## rutile stannic oxide (space group P42/mnm), Ga(Sn) defect, charge +1, spin 1, about C2v symmetry, nucleus: Sn with 6 O at 2.06 to 2.07 Å, 4.68 Å from the atom with the most spin, mean of 2 alike
DD-PBE0 on HSE06 geometries results
remark: the isotropic part lacks core polarization
¹¹⁹Sn isotropic hyperfine parameter: 6.42 MHz
anisotropic ¹¹⁹Sn hyperfine coupling constant b (A∥ = a + 2b): 0.15 MHz

## monoclinic HfO2 (space group P21/c), Sn on Hf's site, charge -1, spin 1/2, about C1 symmetry, nucleus: Sn with 6 O at 2.06 to 2.37 Å, part of the defect and with the most spin
r2SCAN on HSE06 geometries results
remark: this charge is never the stable one; the isotropic part lacks core polarization
¹¹⁹Sn isotropic hyperfine parameter: -26738 MHz
anisotropic ¹¹⁹Sn hyperfine coupling constant b (A∥ = a + 2b): -69.4 MHz